Simulation summary

1. Gd₂(C₃H₂O₆)₃·6H₂O(0001) surface in R32, rhombohedral, outermost layer Gd, subsurface 3 O, from the bulk band edges: hybrid DFT (HSE06) EA 2.14 eV